Simulation summary

- Ga$_{3}$W(NO$_{2}$)$_{4}$(NO$_{3}$)$_{16}$ (space group No. 1): r2SCAN+rVV10 (remark: the magnetic order is undecided) largest atomic moment 0.96 μB, magnetisation 0.01 T, lead of parallel spins over the best other order 0.0 meV per magnetic atom
- GdPd (space group No. 221): r²SCAN largest atomic moment 7.12 μB, magnetisation 0.00 T, size of the spin polarisation at Fermi level 0.00 %, lead of parallel spins over the best other order -5 meV per magnetic atom [observed: GdPd (CrB type, Cmcm): saturation magnetisation = 2.02 T (polycrystal, 3.95 K, vibrating sample magnetometer)]
- Y$_{2}$GaTe (space group No. 63): r2SCAN+rVV10 largest atomic moment 0.04 μB, magnetisation 0.02 T, size of the spin polarisation at Fermi level 6 %
- Y$_{10}$Sb$_{3}$Te$_{3}$ (space group No. 189): r2SCAN+rVV10 largest atomic moment 0.19 μB, magnetisation 0.00 T, size of the spin polarisation at Fermi level 0.00 %, lead of parallel spins over the best other order -15 meV per magnetic atom
- NaSrFe$_{4}$As$_{4}$ (space group No. 65): r²SCAN largest atomic moment 2.87 μB, magnetisation 0.00 T, size of the spin polarisation at Fermi level 0.00 %, lead of parallel spins over the best other order -218 meV per magnetic atom
- CeZnSbO (space group No. 129): r²SCAN (remark: the magnetic order is undecided) largest atomic moment 0.93 μB, magnetisation 0.14 T, size of the spin polarisation at Fermi level 83 %, lead of parallel spins over the best other order 2 meV per magnetic atom
- Dy2NiSi2 (space group C2/m): r2SCAN+rVV10 (remark: 4f moments left out; the magnetic order is undecided) largest atomic moment 0.16 μB, magnetisation 0.08 T, size of the spin polarisation at Fermi level 37 %
- Gd$_{16}$Bi$_{15}$PO$_{48}$ (space group No. 146): r²SCAN (remark: the magnetic order is undecided) largest atomic moment 6.85 μB, magnetisation 0.00 T, lead of parallel spins over the best other order -3 meV per magnetic atom
- HfFeSi (space group No. 62): r²SCAN largest atomic moment 2.25 μB, magnetisation 0.52 T, size of the spin polarisation at Fermi level 70 %
- double perovskite Ca$_{2}$CrWO$_{6}$: r2SCAN+U (remark: the magnetic order is undecided) largest atomic moment 2.35 μB, magnetisation 0.20 T, lead of parallel spins over the best other order -22.1 meV per magnetic atom
- Eu7Er8VTe16 (space group R-3m): r2SCAN+rVV10 (remark: 4f moments left out; the magnetic order is undecided) largest atomic moment 6.91 μB, magnetisation 0.12 T, size of the spin polarisation at Fermi level 23 %, lead of parallel spins over the best other order -7 meV per magnetic atom
- alpha-copper(II) orthovanadate (space group No. 2): r2SCAN+U+rVV10 largest atomic moment 0.72 μB, magnetisation 0.00 T, lead of parallel spins over the best other order -5 meV per magnetic atom
- MnGa$_{3}$(NO$_{2}$)$_{4}$(NO$_{3}$)$_{16}$ (space group No. 1): r2SCAN+rVV10 (remark: the magnetic order is undecided) largest atomic moment 3.31 μB, magnetisation 0.05 T, lead of parallel spins over the best other order 0.0 meV per magnetic atom
- La$_{7}$Ti$_{8}$VSb$_{8}$O$_{48}$ (space group No. 149): r2SCANh (remark: the magnetic order is undecided) largest atomic moment 1.71 μB, magnetisation 0.02 T
- Ho5CoSb2 (space group Pnma): r2SCAN+rVV10 (remark: 4f moments left out; the magnetic order is undecided) largest atomic moment 0.56 μB, magnetisation 0.01 T, size of the spin polarisation at Fermi level 32 %, lead of parallel spins over the best other order 3 meV per magnetic atom
- Hf14ZrTaO32 (space group P1): r²SCAN (remark: the magnetic order is undecided) largest atomic moment 0.34 μB, magnetisation 0.02 T, lead of parallel spins over the best other order -1 meV per magnetic atom
- MnCo$_{4}$Ga$_{5}$ (space group No. 123): r²SCAN largest atomic moment 3.18 μB, magnetisation 0.00 T, size of the spin polarisation at Fermi level 0.00 %, lead of parallel spins over the best other order -8 meV per magnetic atom
- Y$_{24}$Cu$_{7}$RuO$_{48}$ (space group No. 1): r2SCAN+U (remark: the magnetic order is undecided) largest atomic moment 1.98 μB, magnetisation 0.06 T, lead of parallel spins over the best other order 0.0 meV per magnetic atom
- Mn$_{4}$RhS$_{8}$ (space group No. 12): r²SCAN largest atomic moment 3.63 μB, magnetisation 0.00 T, lead of parallel spins over the best other order -50 meV per magnetic atom
- Gd3InO6 (space group R-3): r²SCAN largest atomic moment 6.85 μB, magnetisation 0.00 T, lead of parallel spins over the best other order -4 meV per magnetic atom
- Ca$_{7}$Sn$_{16}$WO$_{32}$ (space group No. 1): r²SCAN largest atomic moment 1.12 μB, magnetisation 0.00 T, lead of parallel spins over the best other order -2 meV per magnetic atom
- Ba$_{24}$Sr$_{11}$InO$_{36}$ (space group No. 6): r²SCAN (remark: the magnetic order is undecided) largest atomic moment 0.09 μB, magnetisation 0.01 T
- TaMo$_{2}$O$_{6}$ (space group No. 102): r2SCAN+U largest atomic moment 1.69 μB, magnetisation 0.00 T
- Pu$_{3}$Co (space group No. 63): r²SCAN largest atomic moment 4.96 μB, magnetisation 0.00 T, size of the spin polarisation at Fermi level 0.00 %, lead of parallel spins over the best other order -18 meV per magnetic atom
- CaV$_{3}$O$_{5}$ (space group No. 11): r2SCAN+U largest atomic moment 2.00 μB, magnetisation 0.00 T, lead of parallel spins over the best other order -109 meV per magnetic atom
- Sr$_{7}$Os$_{4}$O$_{19}$ (space group No. 12): r²SCAN largest atomic moment 0.93 μB, magnetisation 0.00 T, size of the spin polarisation at Fermi level 0.00 %
- OsW$_{7}$S$_{16}$ (space group No. 8): HSE06+D3 largest atomic moment 0.57 μB, magnetisation 0.06 T
- Li8CuTa7O24 (space group P1): r²SCAN (remark: the magnetic order is undecided) largest atomic moment 0.63 μB, magnetisation 0.06 T, lead of parallel spins over the best other order 0.0 meV per magnetic atom
- Ce$_{2}$Ni$_{12}$P$_{7}$ (space group No. 174): r²SCAN (remark: the magnetic order is undecided) largest atomic moment 0.62 μB, magnetisation 0.06 T, size of the spin polarisation at Fermi level 16 %, lead of parallel spins over the best other order 2 meV per magnetic atom
- GdCuZn$_{2}$ (space group No. 63): r2SCAN+rVV10 largest atomic moment 7.12 μB, magnetisation 1.28 T, size of the spin polarisation at Fermi level 17 %, lead of parallel spins over the best other order 23 meV per magnetic atom
- Fe$_{5}$Ni (space group No. 65): r²SCAN largest atomic moment 3.03 μB, magnetisation 2.45 T, size of the spin polarisation at Fermi level 49 %, lead of parallel spins over the best other order 147 meV per magnetic atom
- orthorhombic Ca$_{3}$Mn$_{2}$O$_{7}$ (space group No. 36): HSE largest atomic moment 2.53 μB, magnetisation 0.00 T, lead of parallel spins over the best other order -35 meV per magnetic atom